Calculated properties

## (101)-oriented alpha-cristobalite SiO$_2$ with 4.9 Q3 Si-OH surface sites per nm², band of the bend of OH bonded to Si (mixed with the motion of the slab's own bonds; Si-O stretch of OH bonded to Si; the higher in wavenumber of 2 such; 3 modes per cell) at the reacting site before the step O-H* + Mo(NtBu)2(NMe2)2 → O-Mo(NtBu)2(NMe2)* + HNMe2, 1.6 nm² surface cell
r²SCAN+rVV10 results
remark: not checked against measurements
infrared intensity (per cell, field normal to the surface): 8.0 km/mol